DFT results

Crystal, Symmetry, System, Theory, Result
Cd₃ZnSe₂Te₂, No. 156, "Cd(Se)⁰ (next to 1 Cd and 3 Zn), 32-atom cell, from the pure elements", MACE-MPA-0 (machine-learned potential), formation energy 2.5 eV
(100)-oriented MoRuGe₂ surface, No. 4, 14.7 Å film, LDA, work function φ 4.8 eV
Bi₂AlGaO₆, No. 146, -, SevenNet-l3i5+D3(BJ) (machine-learned potential), K0 132 GPa
(112̄0)-oriented CdZnTe₂ surface, No. 156, 4.4 Å film, PBEsol, surface energy per unit area 0.2 J/m2